Calculated properties

## CuNi2(PO4)2 (P-1)
r2SCAN+U and HSE06 results
static permittivity: 6.6

## Ca2Si5N8 (Cc)
r2SCAN meta-GGA results
static permittivity: 10.8